First-principles data

one Zr atom on free-standing pristine hexagonal bilayer SiO2 (at its deepest site) was studied in r²SCAN+rVV10, where its distance from the sheet's mid-plane equals 2.63 Å, its Bader charge of Zr equals 1.34 e, its Hirshfeld moment of Zr equals 1.67 μB, its net spin moment equals 2 μB, its shortest Zr-O distance equals 1.96 Å and its shortest Zr-Si distance equals 2.70 Å.
Within ωB97M-V//ωB97X-D3(BJ), the gas-phase dissociative electron attachment e⁻ + HfCp(NH2) → HfCp + NH2⁻ (remark: not checked against measurements; spin-contaminated) is found to have a thermochemical threshold energy at 0 K of 3.85 eV.